First-principles data

Formula  Space group  Case  Theory  Result  lab value
CoNi2PtSi4  Pm  -  PBE  shortest distance from Pt to its first shell of neighbours 2.372 Å; longest distance from Pt to its first shell of neighbours 2.822 Å  -
Ag2Se4SiZn  P-3m1  -  PBE+D3(BJ)  volume 22 Å³/atom  -
ordered Mg0.25Cd0.25Zn0.5O  Pm  uniaxial [001] strain of +2%  LDA  hole mass (harmonic mean over directions) 0.530 m_e; energy relative to the unstrained cell 1.558 meV/atom; uniaxial stress, positive in tension 2.099 GPa  -
ordered MgSe0.4Te0.6  I-4m2  -  PBEsol  energy of formation -1.0 eV/atom  -
cobalt digermanide  Cmce  -  PBEsol  lattice constant a 10.76 Å; lattice constant b 5.597 Å; lattice constant c 5.601 Å; density 8.039 g/cm³; mean distance to the nearest neighbour 2.444 Å; shortest distance from Co to its first shell of neighbours 2.438 Å  CoGe2 (face-centered orthorhombic): density 7.5 g/cm³
cubic perovskite barium lithium fluoride  -  +1.5% shear deformation between [110] and [001]  PBEsol  static permittivity 15  unstrained LiBaF3 (cubic, Pm-3m): static permittivity 11.71
β-Si3N4  P63/m  -  PBE  computed band gap 4.3 eV  Si3N4 (amorphous): band gap 5.0 eV (approximate value)
CaZn2  P6/mmm  -  PBE  density of states within about 0.2 eV of the Fermi level 0.671 states/eV per atom; mean Fermi velocity 5.889 10⁵ m/s  -